BrCdCl<sub>2</sub>Cs (#123)
functional: HSE
calculated maximum gap around the Fermi energy: 2.614 eV
calculated energy gap between occupied and unoccupied states: 2.614 eV

CGeSi<sub>6</sub> (#160), (11-20) facet, 7.4 Å thick film
functional: r²SCAN
work function Φ: 5.1 eV

Ag3Cu (P-6m2), (11-20) surface, 8.4 Å film
functional: r²SCAN
electronic density of states near the Fermi level (within about 0.2 eV): 0.268 states/eV per atom

NiTa (#123), neutral Ni vacancy (V<sub>Ni</sub>), nickel-rich, 32 atoms/cell
functional: MACE-MPA-0 (machine-learned potential)
defect formation energy: 2.0 eV

MgRh<sub>2</sub>Si (#225), (110) facet, 4.2 Å thick film
functional: r2SCAN+D3(BJ)
surface energy γ: 1.9 J/m^2

LiNbO3-type magnesium titanate, Ni substitutional on Ti (Ni<sub>Ti</sub>), site fraction 1/8
functional: r2SCANh
calculated maximum gap around the Fermi energy: 2.583 eV
calculated energy gap between occupied and unoccupied states: 2.583 eV
observed: undoped MgTiO3 (R-3): band gap 3.7 eV (298 K)

Ag<sub>2</sub>AlMn<sub>2</sub>S<sub>6</sub>, slab cut parallel to the (010) plane, film thickness ~10 Å, plane indexed on the ordered lattice, Se replacing the outermost S atoms
functional: GGA-PBEsol
mean nearest-neighbour distance: 2.298 angstrom
distance between the outermost atomic planes: 9.037 angstrom
distance from a substituent to the closest unsubstituted atom of the slab: 2.325 angstrom

SrMg2O3 (Immm), (010) surface, 8.3 Å film
functional: HSE
EA: 1.4 eV

AlHf<sub>2</sub>Ni<sub>2</sub>Sb (#122)
functional: r2SCAN+rVV10
remark: doubtful
m<sub>e</sub>*: 0.56 m_0

NaClF2 (R-3m), (10-10) surface, 5.4 Å film
functional: LDA
ionization potential: 6.2 eV

VPd5Au2 (I4/mmm), (100) surface, 5.9 Å film
functional: HSE
calculated E<sub>g</sub>: 0.0 eV

Hf<sub>3</sub>N<sub>8</sub>TiZr<sub>3</sub> (#166), neutral C interstitial (C<sub>i</sub>), 60-atom supercell, referenced to the pure elements
functional: HSE
remark: doubtful: it includes the strain energy of another functional's geometry
defect formation energy: 3.8 eV

ordered SrSnZn<sub>0.5</sub>Cd<sub>0.5</sub>Sb<sub>2</sub> (#8)
functional: MS-PBEl
remark: doubtful: it includes the strain energy of another functional's geometry
formation energy from the elements: -0.4 eV per atom

Hf<sub>2</sub>MoO<sub>6</sub> (#12), vanadium substitutional on Hf, 12.5% V doping
functional: r²SCAN
remark: doubtful
max. atomic spin moment m<sub>s</sub>: 1.663 μ_B

Ga5Al2Sb7 (P1), Cd substituting for Ga (site 1 of 3), 1 in 10
functional: HSE
calculated maximum gap around the Fermi energy: 0.951 eV
calculated energy gap between occupied and unoccupied states: 0.000 eV

AuCs<sub>3</sub>Ge<sub>4</sub> (#59), (100) facet, 17.8 Å thick film
functional: HSE
calculated E<sub>g</sub>: 0.8 eV

InMgRh<sub>2</sub> (#225), (110) facet, 4.4 Å thick film
functional: GGA-PBEsol
remark: doubtful
electronic density of states near the Fermi level (within about 0.2 eV): 1.349 states/eV per atom

In<sub>2</sub>NTi<sub>6</sub> (#164)
functional: LDA
electronic density of states near the Fermi level (within about 0.2 eV): 1.252 states/eV per atom

TaAuAg, (110) film, about 8 Å thick
functional: GGA-PBEsol
work function Φ: 4.6 eV

AgAl<sub>2</sub>B<sub>2</sub>Na<sub>3</sub>S<sub>8</sub> (#5)
functional: GGA-PBEsol
avg. distance from Ag to its 4 NNs: 2.561 angstrom
avg. distance from Na to its 4 NNs: 2.760 angstrom

ordered Cd<sub>0.625</sub>Hg<sub>0.375</sub>Te (#81), S substitutional on Te (S<sub>Te</sub>) (next to 2 Cd and 2 Hg), 12.5% S doping
functional: GGA-PBEsol
calculated energy gap between occupied and unoccupied states: 0.058 eV

PdNi4, (110) film, about 9 Å thick ({100} on the underlying cubic axes), with Pt for the outermost Pd
functional: LDA
net magnetization: 0.6 Bohr magnetons per atom

Al<sub>3</sub>Co (#164), neutral Co vacancy (V<sub>Co</sub>), aluminum-rich, 36 atoms/cell
functional: r²SCAN
defect formation energy: 0.7 eV

HfPo (#194), (11-20) facet, 9.3 Å thick film
functional: GGA-PBEsol
calculated E<sub>g</sub>: 0.0 eV

Si4C3Ge (Pmn21)
functional: GGA-PBEsol
formation energy from the elements: 0.1 eV per atom

Ag<sub>2</sub>CaGa (#166), (10-10) facet, 7.8 Å thick film
functional: HSE
work function Φ: 3.5 eV

PbCN2 (Pnma), sheet, 2 layers
functional: TPSS
EA: 2.4 eV

Fe6NiPtN2 (Fm-3m)
functional: TM
atomic volume: 11 Å3/atom

HfVS2Se2 (C2/m), sheet, 2 layers
functional: PBEsol+DMFT
maximum dynamically screened moment of a d shell in the paramagnetic state: 1.035 μ_B
largest equal-time local magnetic moment of any d shell: 1.982 μ_B
quasiparticle mass enhancement factor m*/m<sub>b</sub>: 1.947

CaAg2GaS4 (I-42m), O substituting for S, 1 in 16
functional: r2SCAN+D3(BJ)
remark: doubtful: it includes the strain energy of another functional's geometry
substitution energy: -1.0 eV

rock-salt cadmium selenide
functional: r²SCAN
unit-cell edge length a: 5.686 angstrom

Ag<sub>2</sub>Al (#129)
functional: v2-sregTM
remark: doubtful
electronic density of states near the Fermi level (within about 0.2 eV): 0.306 states/eV per atom